{"formula": "tetragonal RuCo2Ni3Al6", "sg": "I4mm", "case": "V_Al^{0} defect (site 3 of 3), 24 atoms per supercell", "xc": "GGA-PBEsol", "density of states N(E) averaged over approximately EF ± 0.4 eV [states/eV per atom]": 0.508, "net spin magnetisation per cell [μB]": 0.000, "largest atomic spin magnetic moment [μB]": 0.000}
{"formula": "trigonal AgZnGa(11-20) surface", "sg": "P3m1", "case": "7.3 Å thick film", "xc": "r2SCAN meta-GGA", "surface formation energy [J/m²]": 0.76}
{"formula": "rhombohedral Zn7S3Se4", "sg": "R3m", "case": "P_Se defect (site 2 of 4), on 1 of 12 sublattice sites", "xc": "r2SCAN meta-GGA", "energy of substitution [eV]": 2.02}
{"formula": "tetragonal ScCo2In", "sg": "P4/mmm", "case": "V_In^{0} defect, 32 atoms per supercell", "xc": "r2SCAN meta-GGA", "density of states N(E) averaged over approximately EF ± 0.4 eV [states/eV per atom]": 0.700}
{"formula": "Ta3WMn2", "case": "(101) film, about 12 Å thick ({310} on the underlying cubic axes)", "xc": "GGA-PBEsol", "magnetic moment [μB/atom]": 0.25}
{"formula": "orthorhombic CaAgGe2(010) surface", "sg": "Pnma", "case": "10.8 Å thick film", "xc": "GGA-PBEsol", "surface formation energy [J/m²]": 0.95}
{"formula": "orthorhombic HfNiGe(100) surface", "sg": "Pnma", "case": "6.4 Å thick film", "xc": "r2SCAN+rVV10", "remark": "doubtful: it includes the strain energy of another functional's geometry", "surface formation energy [J/m²]": 2.61}
{"formula": "W2Si3Ge", "sg": "Amm2", "xc": "r2SCAN meta-GGA", "ΔEf [eV atom⁻¹]": -0.18}
{"formula": "TaMnTe2", "case": "nanosheet", "xc": "HSE06 hybrid DFT", "remark": "doubtful", "WF [eV]": 4.34}
{"formula": "tetragonal Fe3CoNi(110) surface", "sg": "P4mm", "case": "3.5 Å thick film", "xc": "HSE06 hybrid DFT", "calculated band gap [eV]": 0.00}
{"formula": "orthorhombic Y2AgAl8", "sg": "Cmmm", "case": "Sn_Al defect (site 2 of 3), on 1 of 24 sublattice sites", "xc": "GGA-PBEsol", "energy of substitution [eV]": 0.17}
{"formula": "Rh2AgSn4", "sg": "R-3m", "xc": "PET-MAD-S 1.6 (machine-learned potential)", "lowest q = 0 optical phonon frequency ν_opt (minus sign if imaginary) [cm⁻¹]": 62.27}
{"formula": "Rb2LaOsO6", "sg": "Fm-3m", "xc": "BEEF-vdW", "density of states N(E) averaged over approximately EF ± 0.4 eV [states/eV per atom]": 0.520}
{"formula": "monoclinic Ag2BrCl3", "sg": "Pm", "xc": "r2SCAN+D3(BJ)", "atomic volume [A^3/atom]": 24.7}
{"formula": "tetragonal Ta5Pd(110) surface", "sg": "P4/mmm", "case": "9.3 Å thick film", "xc": "r2SCAN+rVV10", "density of states N(E) averaged over approximately EF ± 0.2 eV [states/eV per atom]": 0.987}
{"formula": "hexagonal SrCaNI", "sg": "P-6m2", "case": "V_I^{0} defect (next to 6 Sr), 32 atoms per supercell", "xc": "DD-r2SCANH", "calculated widest band gap in the vicinity of the Fermi level [eV]": 1.403, "calculated E_LUMO − E_HOMO [eV]": 0.000}
{"formula": "tetragonal UAsS", "sg": "I4/mmm", "case": "V_As^{0} defect, 30 atoms per supercell", "xc": "SOGGA", "density of states N(E) averaged over approximately EF ± 0.4 eV [states/eV per atom]": 1.675, "degree of spin polarisation around EF [%]": 64.37, "largest atomic spin magnetic moment [μB]": 1.941}
{"formula": "monoclinic PtS2O8", "sg": "C2/m", "case": "Cu_i^{0} defect, 33-atom supercell, referenced to the pure elements", "xc": "HSE06+D3(BJ)", "remark": "doubtful: it includes the strain energy of another functional's geometry", "E_form [eV]": -0.71}
{"formula": "hexagonal Sc3Ru2IrAl3", "sg": "P-62m", "case": "V_Sc^{0} defect, 27-atom supercell, referenced to the pure elements", "xc": "PET-OMat-S (machine-learned potential)", "E_form [eV]": 3.51}
{"formula": "rhombohedral MoSSe", "sg": "R3m", "case": "nanosheet, number of layers: 4", "xc": "MACE-MPA-0+D3(BJ) (machine-learned potential)", "cleavage energy [J/m²]": 0.51}
{"formula": "VRh3", "sg": "Pm-3m", "case": "(111) surface, 4.3 Å film", "xc": "GGA-PBEsol", "WF [eV]": 5.05}
{"formula": "tetragonal ZrTi2AgN", "sg": "P4/mmm", "case": "N_i^{0} defect, 30 atoms per supercell", "xc": "GGA-PBEsol", "density of states N(E) averaged over approximately EF ± 0.4 eV [states/eV per atom]": 0.676}
{"formula": "chalcopyrite AgAlSe2", "sg": "I-42d", "case": "C substituting for Se, 1 in 16", "xc": "HSE06 hybrid DFT", "c-axis length [angstrom]": 10.87, "average distance from the dopant site to its 4 nearest neighbors [angstrom]": 2.075, "atomic volume change ΔΩ/Ω0 [%]": -4.003}
{"formula": "Sn2Si2CGe3", "sg": "Cmm2", "case": "neutral Si vacancy (next to 1 C), 32-atom cell, from the pure elements", "xc": "HSE06 hybrid DFT", "remark": "doubtful: it includes the strain energy of another functional's geometry", "E_form [eV]": 3.37}
{"formula": "rock salt hafnium(III) nitride", "sg": "Fm-3m", "case": "Sb_Hf defect, on 1 of 27 sublattice sites", "xc": "r2SCAN meta-GGA", "lattice parameter along the a axis [angstrom]": 4.541, "average distance from the dopant site to its 6 nearest neighbors [angstrom]": 2.322, "atomic volume change ΔΩ/Ω0 [%]": 1.085}
{"formula": "tetragonal Ca2Pt3NiSi4", "sg": "P-4m2", "case": "V_Pt^{0} defect (4-fold site), 30 atoms per supercell", "xc": "TASK", "density of states N(E) averaged over approximately EF ± 0.4 eV [states/eV per atom]": 0.404}
{"formula": "WCoNi", "sg": "C2", "xc": "SevenNet-l3i5 (machine-learned potential)", "atomic volume [A^3/atom]": 12.3}
{"formula": "rhombohedral Au3Cu(11-20) surface", "sg": "R-3m", "case": "5.7 Å thick film", "xc": "HSE06 hybrid DFT", "remark": "doubtful", "density of states N(E) averaged over approximately EF ± 0.2 eV [states/eV per atom]": 0.234}
{"formula": "cubic MnAu2Zn(110) surface", "sg": "Fm-3m", "case": "4.4 Å thick film", "xc": "optPBE-vdW", "density of states N(E) averaged over approximately EF ± 0.2 eV [states/eV per atom]": 0.529, "largest atomic spin magnetic moment [μB]": 4.079}
{"formula": "tetragonal FePb2", "sg": "I4/mcm", "xc": "r2SCAN meta-GGA", "ρ [g cm⁻³]": 11.35, "mean NN distance [angstrom]": 2.906, "lattice parameter along the a axis [angstrom]": 7.071, "c-axis length [angstrom]": 5.505, "average distance from Pb to its 15 nearest neighbors [angstrom]": 3.403}
{"formula": "YPdBC", "sg": "P4/nmm", "case": "(100) surface, 11.1 Å film", "xc": "r2SCAN meta-GGA", "surface formation energy [J/m²]": 1.89}
{"formula": "orthorhombic Zr3Ni4Si4", "sg": "Immm", "case": "Ti_Zr defect (12-fold site), on 1 of 9 sublattice sites", "xc": "HSE06 hybrid DFT", "density of states N(E) averaged over approximately EF ± 0.4 eV [states/eV per atom]": 0.267}